{"formula": "CsNaCl2", "sg": "Fm-3m", "xc": "r2SCAN+rVV10", "ΔEf [eV per atom]": -2.03}
{"formula": "Li2ThO3", "sg": "Cmmm", "xc": "DFT-r2SCAN", "ΔEf [eV per atom]": -2.96}
{"formula": "SrHgO2", "sg": "R-3m", "xc": "r2SCAN+U", "ΔEf [eV per atom]": -1.92}
{"formula": "ZnFeO3", "sg": "P-1", "xc": "r2SCAN+U", "ΔEf [eV per atom]": -1.43}
{"formula": "Cs3CdTl5", "sg": "Cmcm", "xc": "r2SCAN+rVV10", "ΔEf [eV per atom]": -0.16}
{"formula": "KAgCrO4", "sg": "P1", "case": "without spin polarization", "xc": "r2SCAN+U", "ΔEf [eV per atom]": -1.58}
{"formula": "Cs3VSe4", "sg": "P21/m", "xc": "DFT-PBE", "ΔEf [eV per atom]": -1.11}
{"formula": "Na6SbOI", "sg": "F-43m", "xc": "r2SCAN+rVV10", "ΔEf [eV per atom]": -0.98}